DFT results

SiH2(NEt2)2 adsorbed on Si(110), with one H on each top Si atom, coverage 0.60 per nm², intact | r2SCAN+rVV10 | nearest nonbonded approach of adsorbate H to surface Si: 3.19 Å